Calculated properties

DFT-HSE06 run on trigonal Ta2MoSi2C5 [P3m1, #156], substitutional boron impurity at the silicon site (site 1 of 2), substituted fraction x = 1/8 (remark: doubtful: it includes the strain energy of another functional's geometry) finished: ΔE_sub = 2.01 eV
r²SCAN+rVV10 run on A15 V3Sn [Pm-3n], Pd substituting for Sn, 1 in 8 finished: ΔE_sub = 0.33 eV
DFT (LDA) run on cubic ordered Cd0.75Hg0.25S [P-43m, #215], substitutional aluminum impurity at the mercury site, substituted fraction x = 1/4 (remark: doubtful) finished: ΔE_sub = -1.11 eV
DFT-r2SCAN run on hexagonal ZrTa2 [P63/mmc, #194], substitutional hafnium impurity at the tantalum site (6-fold site), substituted fraction x = 1/24 finished: ΔE_sub = 0.56 eV